DFT results

tetragonal MgAg₂GeS₄ (space group I4̄, #82)
functional: MACE-MPA-0 (machine-learned potential)
Voigt–Reuss–Hill shear modulus: 14.36 GPa
Hill Young's modulus EH: 39.46 GPa
single-crystal elastic constant C11: 63.80 GPa
single-crystal elastic constant C12: 48.48 GPa
single-crystal elastic constant C13: 46.04 GPa
single-crystal elastic constant C33: 60.99 GPa

Hf5W (space group P4/mmm)
functional: PET-OMat-S (machine-learned potential)
Voigt–Reuss–Hill shear modulus: 29.52 GPa
Hill Young's modulus EH: 80.45 GPa
single-crystal elastic constant C11: 150.7 GPa
single-crystal elastic constant C12: 72.93 GPa
single-crystal elastic constant C13: 81.69 GPa
single-crystal elastic constant C33: 112.9 GPa